HfAl4C4 (P-3m1)
functional: hybrid DFT (HSE06)
bandgap calculated with spin–orbit coupling (SOC): 0.00 eV

La4Sb2N2Se (C2/m)
functional: r2SCAN+rVV10
Fermi-level DOS including spin-orbit effects: 0.16 per eV per atom

niobium pentabromide (P-1)
functional: r2SCAN+rVV10
m* of holes at 9° from the a-axis: 2.2 mₑ
effective hole mass 20° away from the [110] direction: 2.5 mₑ
m_h* (3° from c*): 9.0 mₑ

RbNbO(AsO4)Cl (P4/nmm)
functional: DFT (r2SCAN)
absolute value of eQV_zz/h at the niobium nucleus: 30.4 MHz
frequency of the uppermost Nb NQR line: 5.06 MHz
electric field gradient (EFG) V_zz at arsenic nuclei: 0.87 ×10²¹ V/m²
asymmetry parameter of the electric field gradient at As: 0.00
absolute value of eQV_zz/h at the arsenic nucleus: 6.53 MHz
frequency of the uppermost As NQR line: 3.27 MHz

CuNiSnO4 (Imma)
functional: r2SCAN+U
largest magnetic moment from the spin density integrated over an atomic sphere: 1.68 μ_B
stabilization energy of the best altermagnetic state over the best competing magnetic state: -14 meV per magnetic atom

Sc4SbP2 (Cmcm)
functional: DFT (r2SCAN)
calculated bandgap: 0.00 eV

Ni2MnRhO6 (R3)
functional: r2SCAN+U
compression modulus: 209 GPa

Y2AuSn (Amm2)
functional: DFT (r2SCAN)
reflectance at 450 nm: 40 %
reflectance at 550 nm: 49 %
reflectance at 633 nm: 52 %
reflectance at 650 nm: 52 %

CsRh5Se8 (C2/m)
functional: DFT (r2SCAN)
average Bader charge of Cs: 0.81 e
average Bader charge of Rh: 0.35 e
average Bader charge of Se: -0.32 e

CaHg(CO3)2 (R-3)
functional: DFT (r2SCAN)
enthalpy of formation: -1.73 eV atom⁻¹

KEuCuH4 (P21/m)
functional: hybrid DFT (HSE06)
calculated direct band gap: 2.24 eV

Ti3NbO8 (C2/m)
functional: r2SCAN+U
dE_g/dP: -12.4 meV/GPa
calculated hydrostatic deformation potential of the gap (dE_g/dlnV): 2.79 eV
calculated rate of change of the minimum vertical gap with the natural logarithm of volume: 2.76 eV
relative change in magnetic moment per unit volumetric strain, (dM/M)/(dV/V): 0.92
hydrostatic bulk modulus: 224 GPa